DFT results

SnSi3As4S4 (P1); r2SCAN+D3(BJ) (remark: doubtful: the cell and its end members may not have kept one structure); mixing energy relative to SiAsS and SnAsS in the P-1 structure 11.62 meV atom⁻¹